According to DFT-HSE06, rhombohedral ordered InSe₀.₂₅S₀.₇₅ (No. 160) has a theoretical band gap of 1.53 eV. At the DFT-r2SCAN level, rhombohedral K₃Zn₇InSn₆Sb₁₀(011̄2) surface (No. 161) (remark: perhaps lowered by a distortion) shows a surface energy of 0.39 J/m². According to DFT-HSE06, orthorhombic Na₅Cu₇O₆ (No. 71) has a formation energy of -0.93 eV per atom. At the r²SCAN with the coupling to phonons level, tetragonal LaPt₂B₂C (No. 139) shows a Sommerfeld coefficient γ in r2SCAN of 9.00 mJ/(mol K²). According to Eliashberg theory (on r²SCAN's linear response, with PBEsol's spin-orbit correction), orthorhombic HfVMo (No. 74) (spin-orbit: if heavy) has a coherence length without defects of 180 nm, a spread of the superconducting gap over the Fermi surface in r2SCAN, with any correction for spin-orbit coupling of 52 % and a product of λ and the phonons' mean square energy in r2SCAN, with any correction for spin-orbit coupling of 232 meV². At the DFT-PBEsol level, tetragonal Hf₂Ir₅AlB₂ (No. 127) shows a density of 16.92 g/cm³, an energy above competing phases of 56 meV/atom and a states at Fermi level of 0.35 per eV per atom. At the DFT-r2SCAN level, orthorhombic NiPd₂ZnAl₂ (No. 26) shows a width of the hyperbolic range of photon energy of 0.00 eV, a chroma C* of 15, a lightness L* of 75, a redness a* of 8, a yellowness b* of 12 and a least plasma energy over polarisations of 5.42 eV. According to DFT-r2SCAN, cubic Na₄MgHgF₈ (No. 216) has a formation energy of -2.79 eV per atom. According to perturbation theory (r²SCAN), AgZn2AlTe4 (I-42m) has an electronic permittivity, as AMSET was given it of 7.8. At the r²SCAN+U level, tetragonal Al₂MoO₆ (No. 136) shows a formation energy of -2.70 eV per atom. According to DFT-r2SCAN, the (100) surface of Ge2ON2 (Cmc21) (remark: perhaps lowered by a distortion) has a surface energy of 1.62 J/m². According to DFT-HSE06, monoclinic Pt₂Ga₂O₇ (No. 12) (temperature: 300) has a lattice thermal conductivity in its best direction at 300 K by the Boltzmann equation in HSE06 of 37.48 W/(m K), a mean lattice thermal conductivity with one isotope of each element at 300 K by the Boltzmann equation in HSE06 of 17.67 W/(m K), a share of the heat-carrying phonons' scattering that is by four-phonon collisions at 300 K by the Boltzmann equation in HSE06 of 4.3 %, a free path beyond which half of the heat is carried at 300 K by the Boltzmann equation in HSE06 of 64.7 nm, a lattice thermal conductivity along a at 300 K by the Boltzmann equation in HSE06 of 7.66 W/(m K) and a lattice thermal conductivity along b at 300 K by the Boltzmann equation in HSE06 of 37.48 W/(m K).